Calculated properties

[r²SCAN+U] Li4NiCo3P4O16 (space group Pm, no. 6): mean atoms-in-molecules (AIM) basin volume for Li = 3.0 Å3, mean atoms-in-molecules (AIM) basin volume for Ni = 9.2 Å3, mean atoms-in-molecules (AIM) basin volume for Co = 9.6 Å3, mean atoms-in-molecules (AIM) basin volume for P = 2.8 Å3, mean atoms-in-molecules (AIM) basin volume for O = 13.8 Å3
[r²SCAN+rVV10] Fr2SiTe3 (space group C2/m, no. 12): mean atoms-in-molecules (AIM) basin volume for Fr = 46.4 Å3, mean atoms-in-molecules (AIM) basin volume for Si = 16.4 Å3, mean atoms-in-molecules (AIM) basin volume for Te = 53.6 Å3
[r²SCAN+rVV10] PdRh3Ba8 (space group R-3m, no. 166): mean atoms-in-molecules (AIM) basin volume for Ba = 41.7 Å3, mean atoms-in-molecules (AIM) basin volume for Rh = 40.7 Å3, mean atoms-in-molecules (AIM) basin volume for Pd = 41.9 Å3
[r²SCAN] PdBi2AgO6 (space group R3, no. 146): mean atoms-in-molecules (AIM) basin volume for Ag = 16.4 Å3, mean atoms-in-molecules (AIM) basin volume for Bi = 17.8 Å3, mean atoms-in-molecules (AIM) basin volume for Pd = 11.3 Å3, mean atoms-in-molecules (AIM) basin volume for O = 12.8 Å3
[r²SCAN] BeRu2W (space group Fm-3m, no. 225): mean atoms-in-molecules (AIM) basin volume for W = 13.6 Å3, mean atoms-in-molecules (AIM) basin volume for Ru = 18.1 Å3, mean atoms-in-molecules (AIM) basin volume for Be = 2.8 Å3
[r²SCAN] In3Pt12Zr (space group P4/mmm, no. 123): mean atoms-in-molecules (AIM) basin volume for Zr = 11.3 Å3, mean atoms-in-molecules (AIM) basin volume for Pt = 17.4 Å3, mean atoms-in-molecules (AIM) basin volume for In = 12.9 Å3
[r²SCAN+rVV10] C16H12F4N2O3S (space group P-1, no. 2): mean atoms-in-molecules (AIM) basin volume for C = 8.9 Å3, mean atoms-in-molecules (AIM) basin volume for H = 5.2 Å3, mean atoms-in-molecules (AIM) basin volume for O = 16.2 Å3, mean atoms-in-molecules (AIM) basin volume for N = 13.0 Å3, mean atoms-in-molecules (AIM) basin volume for S = 27.4 Å3, mean atoms-in-molecules (AIM) basin volume for F = 14.9 Å3
[r²SCAN+rVV10] Bi2CaSrCs2 (space group P-4m2, no. 115): mean atoms-in-molecules (AIM) basin volume for Cs = 46.2 Å3, mean atoms-in-molecules (AIM) basin volume for Sr = 23.1 Å3, mean atoms-in-molecules (AIM) basin volume for Ca = 18.3 Å3, mean atoms-in-molecules (AIM) basin volume for Bi = 71.8 Å3
[r²SCAN] Ba3Ge2B6O16 (space group P-1, no. 2): mean atoms-in-molecules (AIM) basin volume for Ba = 23.4 Å3, mean atoms-in-molecules (AIM) basin volume for Ge = 7.7 Å3, mean atoms-in-molecules (AIM) basin volume for B = 1.3 Å3, mean atoms-in-molecules (AIM) basin volume for O = 14.2 Å3
[r²SCAN+rVV10] CuLaCl4 (space group I4_1/amd, no. 141): mean atoms-in-molecules (AIM) basin volume for La = 20.1 Å3, mean atoms-in-molecules (AIM) basin volume for Cu = 15.1 Å3, mean atoms-in-molecules (AIM) basin volume for Cl = 31.3 Å3
[r²SCAN+rVV10] C11H7ClN4O (space group P-1, no. 2): mean atoms-in-molecules (AIM) basin volume for C = 8.8 Å3, mean atoms-in-molecules (AIM) basin volume for H = 5.9 Å3, mean atoms-in-molecules (AIM) basin volume for O = 17.4 Å3, mean atoms-in-molecules (AIM) basin volume for N = 16.6 Å3, mean atoms-in-molecules (AIM) basin volume for Cl = 28.5 Å3
[r²SCAN] InZr2HfN (space group P4/mmm, no. 123): mean atoms-in-molecules (AIM) basin volume for Hf = 17.4 Å3, mean atoms-in-molecules (AIM) basin volume for Zr = 16.5 Å3, mean atoms-in-molecules (AIM) basin volume for In = 28.3 Å3, mean atoms-in-molecules (AIM) basin volume for N = 12.2 Å3
[r²SCAN] In3MgCa4 (space group R-3m, no. 166): mean atoms-in-molecules (AIM) basin volume for Ca = 16.1 Å3, mean atoms-in-molecules (AIM) basin volume for Mg = 28.4 Å3, mean atoms-in-molecules (AIM) basin volume for In = 45.6 Å3
[r²SCAN] TiPN3 (space group C2/c, no. 15): mean atoms-in-molecules (AIM) basin volume for Ti = 7.3 Å3, mean atoms-in-molecules (AIM) basin volume for P = 3.5 Å3, mean atoms-in-molecules (AIM) basin volume for N = 12.8 Å3
[r²SCAN] ZnAgCuHf (space group F-43m, no. 216): mean atoms-in-molecules (AIM) basin volume for Hf = 14.0 Å3, mean atoms-in-molecules (AIM) basin volume for Cu = 15.9 Å3, mean atoms-in-molecules (AIM) basin volume for Ag = 19.2 Å3, mean atoms-in-molecules (AIM) basin volume for Zn = 14.3 Å3
[r²SCAN+rVV10] PuNiBaSe3 (space group Cmcm, no. 63): mean atoms-in-molecules (AIM) basin volume for Ba = 26.4 Å3, mean atoms-in-molecules (AIM) basin volume for Ni = 14.5 Å3, mean atoms-in-molecules (AIM) basin volume for Pu = 20.1 Å3, mean atoms-in-molecules (AIM) basin volume for Se = 30.2 Å3
[r²SCAN] Ti2YSi4 (space group Immm, no. 71): mean atoms-in-molecules (AIM) basin volume for Y = 14.3 Å3, mean atoms-in-molecules (AIM) basin volume for Ti = 11.3 Å3, mean atoms-in-molecules (AIM) basin volume for Si = 19.7 Å3
[r²SCAN] IrTm3 (space group Pnma, no. 62): mean atoms-in-molecules (AIM) basin volume for Tm = 21.4 Å3, mean atoms-in-molecules (AIM) basin volume for Ir = 36.4 Å3
[r²SCAN] Ga4Ni (space group Im-3m, no. 229): mean atoms-in-molecules (AIM) basin volume for Ni = 12.9 Å3, mean atoms-in-molecules (AIM) basin volume for Ga = 17.9 Å3
[r²SCAN] AlP2O6F (space group C2/c, no. 15): mean atoms-in-molecules (AIM) basin volume for Al = 3.3 Å3, mean atoms-in-molecules (AIM) basin volume for P = 2.7 Å3, mean atoms-in-molecules (AIM) basin volume for O = 15.5 Å3, mean atoms-in-molecules (AIM) basin volume for F = 17.1 Å3
[r²SCAN] Ta5TiC4 (space group C2/m, no. 12): mean atoms-in-molecules (AIM) basin volume for Ti = 7.8 Å3, mean atoms-in-molecules (AIM) basin volume for Ta = 14.6 Å3, mean atoms-in-molecules (AIM) basin volume for C = 11.4 Å3
[r²SCAN] CsPbNpO6 (space group Imma): mean atoms-in-molecules (AIM) basin volume for Cs = 40.7 Å3, mean atoms-in-molecules (AIM) basin volume for Pb = 14.2 Å3, mean atoms-in-molecules (AIM) basin volume for Np = 13.2 Å3, mean atoms-in-molecules (AIM) basin volume for O = 16.5 Å3
[r²SCAN+U] parageorgbokiite (Cu5O8Se2Cl2): mean atoms-in-molecules (AIM) basin volume for Cu = 10.8 Å3, mean atoms-in-molecules (AIM) basin volume for Se = 15.3 Å3, mean atoms-in-molecules (AIM) basin volume for Cl = 27.3 Å3, mean atoms-in-molecules (AIM) basin volume for O = 12.9 Å3
[r²SCAN] SnPdLaGe (space group Cmcm, no. 63): mean atoms-in-molecules (AIM) basin volume for La = 23.7 Å3, mean atoms-in-molecules (AIM) basin volume for Pd = 20.6 Å3, mean atoms-in-molecules (AIM) basin volume for Sn = 31.6 Å3, mean atoms-in-molecules (AIM) basin volume for Ge = 18.1 Å3
[r²SCAN] PtRu5Nb6 (space group C2/m, no. 12): mean atoms-in-molecules (AIM) basin volume for Nb = 13.3 Å3, mean atoms-in-molecules (AIM) basin volume for Ru = 18.2 Å3, mean atoms-in-molecules (AIM) basin volume for Pt = 20.1 Å3
[r²SCAN] Ag2P2O7 (space group C2/c, no. 15): mean atoms-in-molecules (AIM) basin volume for Ag = 17.6 Å3, mean atoms-in-molecules (AIM) basin volume for P = 2.9 Å3, mean atoms-in-molecules (AIM) basin volume for O = 15.3 Å3
[r²SCAN] Au4Ag2Pd5 (space group P-1, no. 2): mean atoms-in-molecules (AIM) basin volume for Pd = 15.6 Å3, mean atoms-in-molecules (AIM) basin volume for Ag = 15.0 Å3, mean atoms-in-molecules (AIM) basin volume for Au = 17.7 Å3
[r²SCAN+U] Fe2Ca2O5 (space group Fmmm, no. 69): mean atoms-in-molecules (AIM) basin volume for Ca = 11.7 Å3, mean atoms-in-molecules (AIM) basin volume for Fe = 8.7 Å3, mean atoms-in-molecules (AIM) basin volume for O = 14.4 Å3
[r²SCAN] FeMnTi4 (space group P4/mmm, no. 123): mean atoms-in-molecules (AIM) basin volume for Ti = 12.6 Å3, mean atoms-in-molecules (AIM) basin volume for Mn = 19.0 Å3, mean atoms-in-molecules (AIM) basin volume for Fe = 19.2 Å3
[r²SCAN+rVV10] Rb5KH6 (space group C2/m): mean atoms-in-molecules (AIM) basin volume for Rb = 31.6 Å3, mean atoms-in-molecules (AIM) basin volume for K = 24.8 Å3, mean atoms-in-molecules (AIM) basin volume for H = 20.8 Å3
[r²SCAN] Ga2CuNi (space group Pnma, no. 62): mean atoms-in-molecules (AIM) basin volume for Ni = 12.7 Å3, mean atoms-in-molecules (AIM) basin volume for Cu = 12.7 Å3, mean atoms-in-molecules (AIM) basin volume for Ga = 13.4 Å3
[r²SCAN] Cu2BiKS3 (space group P-1, no. 2): mean atoms-in-molecules (AIM) basin volume for K = 21.4 Å3, mean atoms-in-molecules (AIM) basin volume for Bi = 24.2 Å3, mean atoms-in-molecules (AIM) basin volume for Cu = 14.4 Å3, mean atoms-in-molecules (AIM) basin volume for S = 27.4 Å3